Simulation summary

Crystal	System	Functional	Result
gaseous Cu(hfac)2(OMe2)	hfac: hexafluoroacetylacetonato	ωB97M-V//PBE0-D3(BJ)	electronic ground-state spin multiplicity 2
gaseous SnCl(OMe)	name: chloro(methoxo)tin	ωB97M-V//ωB97X-D3(BJ)	ground state multiplicity M 1